Simulation summary

VSeTe (P-3m1) by HSE06+D3(BJ) (remark: doubtful: it includes the strain energy of another functional's geometry) => formation energy per atom -0.60 eV/atom
CuAuSr2P2 (P-6m2) by r2SCAN => formation energy per atom -0.99 eV/atom
InCu2BiCo2 (P3m1) by PBEsol => formation energy per atom 0.31 eV/atom
Zn2As2O7 (P-1) by LDA (remark: doubtful: it includes the strain energy of another functional's geometry) => formation energy per atom -1.53 eV/atom
BiSn3Ni4Ba2 (P-4m2) by PET-OMat-S (machine-learned potential) => formation energy per atom -0.34 eV/atom
Cr2S3Se (P3m1) by vdW-DF2 => formation energy per atom -0.61 eV/atom
SnCoMnHf (F-43m) by HSE06 => formation energy per atom 0.15 eV/atom
HfLi2Cs2S4 (C222) by r2SCAN => formation energy per atom -1.67 eV/atom
BaLuLiS2Te (Cmcm) by PBEsol => formation energy per atom -1.71 eV/atom
PoCl2 (Fm-3m) by r2SCAN => formation energy per atom -0.10 eV/atom
Ga2SrTe4 (Cccm) by AM05 => formation energy per atom -0.76 eV/atom
In4Au3Co (P-3m1) by PET-OMat-S (machine-learned potential) => formation energy per atom -0.14 eV/atom
barium thiosilicate (Ama2) by SevenNet-0 (machine-learned potential) => formation energy per atom -1.62 eV/atom
ZrSe5 (Cmcm) by r2SCAN+D3(BJ) => formation energy per atom -0.79 eV/atom
SnCoCuTe4 (Imma) by LDA (remark: doubtful: it includes the strain energy of another functional's geometry) => formation energy per atom -0.04 eV/atom
Al3Se2 (R-3m) by MS2 => formation energy per atom -0.30 eV/atom